Calculated properties

Compound	Space group	System	Functional	Result	experimental value
1T-hafnium diselenide	P-3m1	+1.5% equibiaxial strain in (0001)	DFT-LDA	lowest optical-branch frequency at the BZ center (negative for an imaginary mode) 98.02 cm⁻¹	-
Ga2AsBr	R3m	-1% equibiaxial strain in (0001)	rev-vdW-DF2	lowest optical-branch frequency at the BZ center (negative for an imaginary mode) 35.14 cm⁻¹	-
cinnabar-type mercury telluride	-	+1.5% equibiaxial strain in (0001)	r2SCAN meta-GGA	lowest optical-branch frequency at the BZ center (negative for an imaginary mode) 21.81 cm⁻¹	-
MnCrO4	P21/m	-	MACE-MPA-0 (machine-learned potential)	lowest optical-branch frequency at the BZ center (negative for an imaginary mode) 52.05 cm⁻¹	-
half-Heusler yttrium palladium bismuthide	-	+3% uniaxial deformation along [110]	PET-MAD-S 1.6 (machine-learned potential)	lowest optical-branch frequency at the BZ center (negative for an imaginary mode) 115.9 cm⁻¹	-
TaSiCSn	P3m1	-	MACE-MPA-0 (machine-learned potential)	lowest optical-branch frequency at the BZ center (negative for an imaginary mode) -35.89 cm⁻¹	-
1T-niobium diselenide	-	-1.5% equibiaxial strain in (0001)	GFN1-xTB (tight binding)	lowest optical-branch frequency at the BZ center (negative for an imaginary mode) 109.8 cm⁻¹	-
ZnHgS2	R3m	+1% equibiaxial strain in (0001)	Stillinger-Weber (force field)	lowest optical-branch frequency at the BZ center (negative for an imaginary mode) 76.54 cm⁻¹	-
GaInCu2O4	P-3m1	-	MACE-MPA-0+D3(BJ) (machine-learned potential)	lowest optical-branch frequency at the BZ center (negative for an imaginary mode) 42.01 cm⁻¹	-
platinum disulfide (PtS2)	P-3m1	-	PBE+D3(BJ)	lowest optical-branch frequency at the BZ center (negative for an imaginary mode) 293.7 cm⁻¹	-
B2 NiAl	Pm-3m	-1.6% uniaxial strain along [001]	GGA-PBE	lowest optical-branch frequency at the BZ center (negative for an imaginary mode) 290.3 cm⁻¹	-
Hf2MoWSi8	C222	-	MACE-MPA-0 (machine-learned potential)	lowest optical-branch frequency at the BZ center (negative for an imaginary mode) 69.99 cm⁻¹	-
LiSbO2	R-3m	-	DFT-LDA	lowest optical-branch frequency at the BZ center (negative for an imaginary mode) -191.8 cm⁻¹	-
tetragonal strontium titanate	I4/mcm	-1.2% equibiaxial strain in (001)	GGA-PBE	lowest optical-branch frequency at the BZ center (negative for an imaginary mode) -163.9 cm⁻¹; average high-frequency dielectric constant 6.327; static refractive index n(0) averaged over directions 2.515	unstrained SrTiO3 (Pm-3m): electronic permittivity = 6.2 (from n squared), refractive index = 2.41 (visible light)
Ti2CN	P4/mmm	-0.8% uniaxial deformation along [100]	GGA-PBEsol	lowest optical-branch frequency at the BZ center (negative for an imaginary mode) 297.8 cm⁻¹	-
strontium aluminum niobate (Sr2AlNbO6)	P4/mmm	-	MACE-MPA-0 (machine-learned potential)	lowest optical-branch frequency at the BZ center (negative for an imaginary mode) 55.95 cm⁻¹	-